Calculated properties

formula; symmetry; system; theory; remark; highest PBEsol on-site magnetic moment [Bohr magnetons]
H3NiPr; Cmcm; compare: mixture; GGA-PBEsol; 4f moments left out; 0.37